* skutterudite PrFe4As12, Fe_i× center, 34-atom cell, from the pure elements: GGA-PBEsol (remark: doubtful) defect formation enthalpy ΔH_f 0.92 eV
* Y2PtNiC (P4/mmm, #123), V_C× center, 30-atom cell, from the pure elements: GGA-PBEsol defect formation enthalpy ΔH_f 0.76 eV
* RhAg2In (P4/mmm), neutral Rh vacancy, 32-atom cell, from the pure elements: vdW-DF (remark: doubtful: it includes the strain energy of another functional's geometry) defect formation enthalpy ΔH_f 0.66 eV
* Ag3PtF7 (Cm, #8), Li_i× center, 33-atom cell, from the pure elements: vdW-DF-C09 (remark: doubtful: it includes the strain energy of another functional's geometry) defect formation enthalpy ΔH_f -2.43 eV
* ZrSn4S4Se6 (P3m1, #156), Zr_Sn× center (site 3 of 4), 45-atom cell, from the pure elements: r2SCAN+rVV10 defect formation enthalpy ΔH_f -2.72 eV
* BaSrPt (P3m1, #156), V_Sr× center, 27-atom cell, from the pure elements: HSE06 (remark: doubtful: it includes the strain energy of another functional's geometry) defect formation enthalpy ΔH_f 2.41 eV
* 2H-NbTe2, Te_i× center, 24-atom cell, Te-rich: vdW-DF-cx (remark: doubtful: it includes the strain energy of another functional's geometry) defect formation enthalpy ΔH_f 1.74 eV
* Y3PdNiCuAl3 (P3), neutral Ni-on-Al antisite, 27-atom cell, from the pure elements: r2SCAN+rVV10 defect formation enthalpy ΔH_f 1.19 eV